At the r²SCAN level, a B-for-Si substitution paired with an O vacancy in α-quartz silicon(IV) oxide (charge 0, C1 symmetry, local vibrational mode: the highest of 4, mainly a stretch of O-B) (remark: its lab check passed, but had no case like this) shows a Δω_harm (¹¹B→¹⁰B at defect B) of 36.4 1/cm and a harmonic wavenumber shift Δν for ¹⁸O-for-¹⁶O substitution at one oxygen atom 1.36 Å from the defect's boron of -18.5 1/cm.

At the HSE06 on r2SCAN geometries level, a Ga atom (bonded to 4 O at 1.83 to 1.93 Å) in amorphous In-Ga-Zn oxide (In:Ga:Zn = 1:3:2) (defect-free, quenched sample 2) (remark: such values missed their lab check; a learned potential made the glass) shows a ⁷¹Ga C_Q of 17.9 MHz.

According to CCSD(T)//ωB97X-D3(BJ), gaseous TiBr (name: titanium monobromide) (remark: not checked against measurements) has an adiabatic ionization energy of 6.98 eV, a vertical electron affinity of 1.30 eV, an adiabatic electron affinity of 1.36 eV and a vertical electron detachment energy of the anion of 1.42 eV.

At the BEEF-vdW on rev-vdW-DF2 geometries level, an ordered monolayer of the carboxylic acid C19H38O2 (R-COOH → RCOO* + H*, R = octadecyl, H* on a surface anion) on bare monoclinic ZrO2(-111) (4.51 molecules per nm², 2 per cell) (remark: not checked against measurements) shows a SAM formation energy per molecule vs the unfunctionalized surface and gas-phase precursor (negative if exothermic) of -2.46 eV.

At the DD-PBE0 level, an interstitial O2 molecule in amorphous In-Ga-Zn oxide (In:Ga:Zn = 2:1:2) (at a site beside a void where it rests at charge 0 as a triplet O2 molecule, with O bonded to Zn at 2.35 Å, and O bonded to In at 2.56 Å) (remark: a learned potential made the glass; not checked against measurements, and a related check on crystals missed; one site in one model) shows an effective correlation energy U of 0.17 eV.

At the r²SCAN level, an O atom (bonded to 1 In, 1 Ga and 2 Zn; 2.72 Å from the defect) at interstitial H (charge +1; as a hydroxyl; nearest metals Zn at 2.2 Å, Zn at 2.3 Å, Zn at 2.4 Å, In at 2.8 Å and In at 2.9 Å) in a-In–Ga–Zn–O with cation ratio In:Ga:Zn = 5:1:6 (remark: such values missed their lab check; a learned potential made the glass) shows a C_Q(¹⁷O) of -2.36 MHz and an asymmetry parameter η of the electric field gradient tensor of 0.79.

According to r²SCAN, the fluorine-on-oxygen substitutional defect in amorphous indium-gallium-zinc oxide (In:Ga:Zn molar ratio of 10:1:1) (O site, host d(O–In) = 2.09, 2.15, 2.26, 2.42 Å, E_F = E_CBM, μ = ½E(F2) and ½E(O2)) (remark: a learned potential made the glass; not checked against measurements; one site in one model) has an E_f (q = +1) of -1.57 eV.

According to rev-vdW-DF2, an ordered monolayer of the carboxylic acid C7H6O2 (R-COOH → RCOO* + H*, R = phenyl, H* on a surface anion) on bare monoclinic HfO2(001) (3.79 molecules per nm², 2 per cell) (remark: this kind of calculation missed its lab check; such changes were mostly too negative; includes a rearrangement of the surface) has a coating-induced work function change Δφ from the vacuum level shift under flat-band conditions of -2.29 eV.

At the harmonic transition-state theory on RPBE//rev-vdW-DF2 level, decomposition of adsorbed CCHCHCHCCHCHC to adsorbed CCHCHCHC and adsorbed CHCHC on the Rh(111) surface shows a 200 °C forward rate constant, log10(k/s⁻¹) of 1.3, a 300 °C forward rate constant, log10(k/s⁻¹) of 3.5, a 400 °C forward rate constant, log10(k/s⁻¹) of 5.1 and a log10(k_rev/s⁻¹) at 300 °C, per site at unit coverages of 2.7.

According to TASK on r2SCAN geometries, F-doped InGaZnO4 (R3m, 2.78% of O sites substituted, 1.4×10²¹ cm⁻³) (crystal with Ga and Zn in separate layers, periodic array of neutral dopants, site beside 1 Ga and 3 Zn, at the undoped r2SCAN lattice, site symmetry m, no spin-orbit coupling) (remark: not checked against measurements; another form is close in energy, and other methods may prefer it) has a relative band velocity at E_F (doped/undoped, with the dopant-array band-folding correction) of 1, a Fermi-surface spectral weight of the unfolded band of 98 %, a fluorine admixture in the band at the Fermi energy of 0.5 % and a projection of the pristine host band onto the atom the dopant replaces, at the Fermi surface of 1.1 %.

According to a collision-limit estimate on PBE0-D3(BJ), the gas-phase reaction ZnCl2(NMe3) → ZnCl2 + NMe3 (remark: not checked against measurements) has a log10(k∞,max/s⁻¹) at 200 °C of 6.0, a log10(k∞,max/s⁻¹) at 300 °C of 7.9 and a log10(k∞,max/s⁻¹) at 400 °C of 9.2.

At the PBEsol ΔSCF on r2SCAN geometries level, an O atom (bonded to 4 Hf at 2.05 to 2.22 Å; 2.6 Å from the defect's centre; 4.5 Å into the monoclinic HfO2(010) from the electrode's outer plane) at interstitial O (2.0 Å into the monoclinic HfO2(010) from the electrode's outer plane) in a stack of monoclinic HfO2(010) between TiN(001) electrodes with 3.7 more O per nm² (remark: atoms' shifts narrowly missed their lab check; one small model of the interface; includes a wider rearrangement of the stack) shows a change in the same atom's O 1s binding energy on introducing the defect of 0.31 eV, an initial-state O 1s binding energy shift relative to the same atom in the defect-free structure of 0.22 eV and an O 1s chemical shift due to final-state effects, relative to the same atom in the defect-free system of 0.09 eV.

According to r²SCAN, interstitial Cr in wurtzite InN (P63mc) has a Q_Bader(Cr), q = +3 of 1.32 e.

At the BEEF-vdW on rev-vdW-DF2 geometries level, an ordered monolayer of the phosphonic acid C18H39O3P (R-PO(OH)2 → RPO3H* + ½ H2, R = octadecyl) on bare Mo(110) substrate (coverage 3.58 molecules nm⁻², 1 per surface cell) (remark: this kind of calculation missed its lab check; such changes were mostly too negative) shows a ΔΦ of -1.73 eV.

At the r2SCAN molecular dynamics level, one impact of a neutral 5 eV H atom on bare Cu(111) (incident along the normal, aimed at a point 0.1 Å from the highest Cu atom, on a line that passes 0.10 Å from Cu at the top and 1.36 Å from Cu 2.1 Å below the top, slab at 0 K, depths below the host's highest atom, negative above it) (remark: the total energy wasn't well conserved; one trajectory, not a mean; leaves out the loss to the electrons, which may be larger) shows a ΔE_pot(t = 0.3 fs) of -0.06 eV, a ΔE_pot(t = 2.2 fs) of -1.06 eV, a ΔE_pot(t = 4 fs) of -2.10 eV, a ΔE_pot(t = 6.2 fs) of 4.73 eV, a ΔE_pot(t = 6.5 fs) of 4.68 eV and a ΔE_pot(t = 8.5 fs) of -2.12 eV.

According to HSE, hexagonal C1 S1 Ti2 (#194) (r2SCAN-optimized geometry) has a ballistic conductance per unit area across the (0001) plane of 0.199 ×10¹⁵ S/m², a ballistic conductance per unit area across the (10-10) plane of 0.265 ×10¹⁵ S/m², a ballistic conductance per unit area across the (11-20) plane of 0.268 ×10¹⁵ S/m² and a ballistic conductance per unit area across the (10-11) plane of 0.265 ×10¹⁵ S/m².

At the B2GP-PLYP-D3(BJ)//ωB97X-D3(BJ) level, the gas-phase dissociation Ti(NMe2) → Ti + NMe2 (remark: not checked against measurements; a ground state's spin is unsure) shows a 0 K bond dissociation energy of 2.74 eV.

According to r²SCAN, trigonal F6 Hg3 Nb1 (#162) (r2SCAN-optimized geometry) (remark: without dispersion, so weakly bound layers or chains may lie too far apart) has a ρ₀λ product along a (constant mean free path approximation) of 16.5 ×10⁻¹⁶ Ω m², a ρλ along the c axis at constant λ of 131000 ×10⁻¹⁶ Ω m² and a resistivity times electron mean free path (same λ for all states, from the directional mean of the conductivity) of 24.7 ×10⁻¹⁶ Ω m².

At the PBE0-D3(BJ)//ωB97X-D3(BJ) level, the gas-phase ion-pair formation e⁻ + FeMe2 → FeMe⁺ + CH3⁻ + e⁻ (remark: not checked against measurements) shows a thermochemical threshold at 0 K of 9.64 eV.

According to r2SCAN+rVV10//rev-vdW-DF2, CH2CH2CH2C* dissociation to CHCH2CH2C* + H* at the (0001) surface of ruthenium (remark: not checked against measurements) has a Δ_rE for separately adsorbed species of -0.24 eV.

According to PBEsol + defect scattering theory, substitutional C (C_Zr) in the off-centre configuration in hexagonal Al3 Zr4 (#191) (2e sublattice of Zr) (remark: not checked against measurements; a host atom left its site as it relaxed) has an orientationally averaged specific residual resistivity (dilute limit) of 45.2 μΩ cm per at.%.

At the HSE06 on r2SCAN geometries level, an O atom (bonded to 1 In, 1 Ga and 2 Zn; 3.81 Å from the defect) at interstitial H (charge +1; as a hydroxyl; nearest metals Zn at 2.2 Å, In at 2.6 Å, Ga at 2.7 Å, In at 2.8 Å and Ga at 2.9 Å) in am-InGaZnO4 (remark: such values missed their lab check; a learned potential made the glass) shows a C_Q(¹⁷O) of 1.95 MHz.

According to ωB97M-V//ωB97X-D3(BJ), the gas-phase dissociation CHF=CF⁻ → C2HF + F⁻ (parent molecule: 1,2-difluorovinyl radical) (remark: not checked against measurements) has a ΔE_diss(0 K) of 1.11 eV.

According to LDA, wurtzite GaN with Er on 4.17% of the cation sites (stress-free, one quasi-random Ga46Er2N48 cell) (remark: not checked against measurements) has a longitudinal sound velocity v_33^D of 7.69 km s⁻¹.